| Compound | Symmetry | Theory | Remark | Fe3Co3Ni–Fe3Co3Pt mixing energy (I4mm endmembers as reference) [meV per atom] |
|---|---|---|---|---|
| Fe6Co6NiPt | #38 | r2SCAN meta-GGA | doubtful: the cell and its end members may not have kept one structure | 28.88 |